| compound | case | method | remark | widening of the opening (mean in-plane move of the nearest atoms away from the guest) [Å] |
|---|---|---|---|---|
| one Cl2 molecule on free-standing monolayer h-BN with a ten-atom hole (two fused rings) whose 8 rim atoms each carry one H | the relaxed defect's two sides differ, and one is called the upper, in its well within the opening | r²SCAN+rVV10 | the molecule can also react with the sheet | 0.12 |